We ran DFT-r2SCAN on GaRh2La2 (space group #15) and found that its formation energy is -0.85 eV atom⁻¹. When YSc2Pt2In3 (space group Amm2) is calculated with DFT-r2SCAN, the formation energy is -0.95 eV atom⁻¹. When C15H14N2O2 (space group #7) is calculated with r²SCAN+rVV10, the formation energy is -0.13 eV atom⁻¹. We ran DFT-r2SCAN on Bi2O3 (space group P1) and found that its formation energy is -1.23 eV atom⁻¹. Measurements on Bi2O3 (monoclinic, P21/c) find a formation enthalpy of -574 kJ/mol (298 K). We ran DFT-r2SCAN on Fe2Ge (space group #62) and found that its formation energy is 0.02 eV atom⁻¹. When GaPr2SbO7 (space group #74) is calculated with DFT-r2SCAN, the formation energy is -2.69 eV atom⁻¹. We ran DFT-r2SCAN on PtPd6Nb2 (space group #12) and found that its formation energy is -0.41 eV atom⁻¹. We ran r²SCAN+rVV10 on Sr2CaLaTe4 (space group P2/m) and found that its formation energy is -1.93 eV atom⁻¹.